compound, space group, functional, result
InGa₂PaCl₈ (indium gallium protactinium chloride), No. 10, r²SCAN+rVV10 shifted to the HSE06 gap, refractive index at 589 nm (at 27° from c) 1.97; refractive index at 589 nm (at 46° from a) 2.13; refractive index at 589 nm (along b) 2.19
C₅H₆F₆O₂, No. 1, r²SCAN+rVV10 shifted to the HSE06 gap, refractive index at 589 nm (at 40° from c) 1.45; refractive index at 589 nm (at 45° from b) 1.48; refractive index at 589 nm (along a) 1.49
Ag₃ZrCl₇ (silver zirconium chloride), No. 8, r²SCAN+rVV10 shifted to the HSE06 gap, refractive index at 589 nm (along b) 1.97; refractive index at 589 nm (along a) 1.99; refractive index at 589 nm (perpendicular to the ab plane) 1.99
K₂Pd₃Se₄ (potassium palladium selenide), No. 70, r²SCAN+rVV10 shifted to the HSE06 gap, refractive index at 589 nm (along a) 3.53; refractive index at 589 nm (along b) 3.60; refractive index at 589 nm (along c) 4.23